Calculated properties

[r2SCAN] Y2VB6 [P6/mmm]: mean Bader charge (Y) = 1.62 e, mean Bader charge (V) = 1.19 e, mean Bader charge (B) = -0.74 e
[r2SCAN] ScNi5P [P4/mmm]: mean Bader charge (Sc) = 1.52 e, mean Bader charge (Ni) = -0.24 e, mean Bader charge (P) = -0.35 e